Computed values

When Ga on P's site in zinc-blende InP [F-43m] (charge +4, atom: In with 3 P at 2.49 to 2.55 Å and 1 Ga at 3.07 Å, 3.0 Å from the defect) is calculated with PBEsol ΔSCF on r2SCAN geometries (remark: such values missed their lab check, which had only other elements; one k-point can split like atoms by about 0.3 eV; less sure, as charge may have moved towards the hole), the core-level In 3d binding-energy shift (relative to the perfect crystal) is 1.23 eV. When an In atom (with a share of the trapped electrons; neighbours O at 2.11, 2.21, 2.29 and 2.35 Å; nearest metal Zn at 2.64 Å; 1.54 Å from the defect) at an O vacancy (charge 0; the missing O was bonded to 2 In and 2 Zn; nearest metals In at 1.5 Å, Zn at 1.9 Å, Zn at 2.4 Å, In at 2.5 Å and Zn at 2.9 Å) in amorphous In-Zn-O with In:Zn = 1:2 is calculated with LAK ΔSCF on r2SCAN geometries (remark: not checked against measurements; a learned potential made the glass; includes a lasting rearrangement of the glass), the core-level In 3d binding-energy shift (relative to its element's mean in the defect-free film) is -0.31 eV. When a metal with a share of the trapped electrons at an O vacancy (charge 0) in amorphous In-Ga-O with In:Ga = 1:1 is calculated with r2SCAN ΔSCF (remark: not checked against measurements; a learned potential made the glass; some sites may ionize in a larger cell; some sites aren't minima in HSE06; some sites include a lasting rearrangement of the glass), the core-level In 3d binding-energy shift (relative to its element's mean in the defect-free film, mean over 31 sites where that is In) is -0.31 eV, the core-level In 3d binding-energy shift (relative to its element's mean in the defect-free film, lowest of 31 sites where that is In) is -0.82 eV, the core-level In 3d binding-energy shift (relative to its element's mean in the defect-free film, highest of 31 sites where that is In) is 0.19 eV, the scatter (1σ) of the core-level In 3d binding-energy shift (over 31 sites where that is In) is 0.26 eV, the core-level In 3d binding-energy shift (relative to its element's mean in the defect-free film, mean over the 4 sites where it's bonded to 3 O) is -0.16 eV and the core-level In 3d binding-energy shift (relative to its element's mean in the defect-free film, mean over the 20 sites where it's bonded to 4 O) is -0.30 eV. When an In atom (neighbours O at 2.08, 2.09, 2.11, 2.19 and 2.26 Å; nearest metal In at 3.16 Å; 2.41 Å from the defect) at interstitial H (charge +1; as a hydroxyl; nearest metals In at 2.4 Å, In at 2.4 Å, In at 2.8 Å, In at 2.9 Å and In at 2.9 Å) in amorphous In-Ga-O with In:Ga = 3:1 is calculated with r2SCAN ΔSCF (remark: not checked against measurements; a learned potential made the glass; without the cell's charged background, about 0.2 eV higher per unit of positive charge), the core-level In 3d binding-energy shift (relative to its element's mean in the defect-free film) is 0.31 eV. We ran LAK ΔSCF on r2SCAN geometries on an In atom (neighbours O at 2.10, 2.11, 2.12 and 2.16 Å; H at 1.99 Å; nearest metal In at 3.09 Å; 1.99 Å from the defect) at an O vacancy holding two H (charge 0; as two H on metals; the missing O was bonded to 4 In; nearest metals In at 2.0 Å, In at 2.2 Å, In at 2.3 Å, In at 2.4 Å and In at 3.3 Å) in amorphous-phase In$_2$O$_3$ (remark: not checked against measurements; a learned potential made the glass) and found that its core-level In 3d binding-energy shift (relative to its element's mean in the defect-free film) is 0.33 eV. When an In atom (neighbours O at 2.05, 2.06, 2.15, 2.15 and 2.24 Å; nearest metal In at 3.20 Å; 2.44 Å from the defect) at an O vacancy (charge +2; the missing O was bonded to 2 In and 2 Zn; nearest metals Zn at 2.3 Å, In at 2.4 Å, In at 2.4 Å, Zn at 2.7 Å and In at 3.8 Å) in amorphous In-Zn-O with In:Zn = 5:1 is calculated with r2SCAN ΔSCF (remark: not checked against measurements; a learned potential made the glass; without the cell's charged background, about 0.2 eV higher per unit of positive charge), the core-level In 3d binding-energy shift (relative to its element's mean in the defect-free film) is 0.43 eV. We ran LAK ΔSCF on r2SCAN geometries on an In atom (with a share of the trapped electrons; neighbours O at 2.16, 2.18, 2.23 and 2.39 Å; nearest metal Zn at 2.67 Å; 2.56 Å from the defect) at an O vacancy holding one H (charge -1; as H on metal; the missing O was bonded to 3 In; nearest metals In at 2.1 Å, In at 2.6 Å, In at 2.6 Å, Ga at 2.6 Å and Ga at 3.1 Å) in amorphous In-Ga-Zn oxide (In:Ga:Zn = 2:1:3) (remark: not checked against measurements; a learned potential made the glass; the structure isn't a minimum in HSE06; it may ionize in a larger cell; metals trap two of the electrons, and in HSE06 such forms are almost never as stable as charge +1; without the cell's charged background, about 0.2 eV higher per unit of positive charge) and found that its core-level In 3d binding-energy shift (relative to its element's mean in the defect-free film) is -0.95 eV. When the nearest metal to an H on metal at an O vacancy holding one H (charge -1; with two electrons trapped on metals) in amorphous In-Ga-Zn-O (In:Ga:Zn = 4:1:1) is calculated with r2SCAN ΔSCF (remark: not checked against measurements; a learned potential made the glass; without the cell's charged background, about 0.2 eV higher per unit of positive charge; most sites may ionize in a larger cell; some sites aren't minima in HSE06; some sites include a lasting rearrangement of the glass; most sites are probably less stable than at charge +1), the core-level In 3d binding-energy shift (relative to its element's mean in the defect-free film, mean over 13 sites where that is In) is -0.03 eV, the core-level In 3d binding-energy shift (relative to its element's mean in the defect-free film, lowest of 13 sites where that is In) is -0.24 eV, the core-level In 3d binding-energy shift (relative to its element's mean in the defect-free film, highest of 13 sites where that is In) is 0.25 eV, the core-level In 3d binding-energy shift (relative to its element's mean in the defect-free film, mean over the 4 sites where it's bonded to 4 O and 1 H) is 0.02 eV and the core-level In 3d binding-energy shift (relative to its element's mean in the defect-free film, mean over the 8 sites where it's bonded to 5 O and 1 H) is -0.08 eV.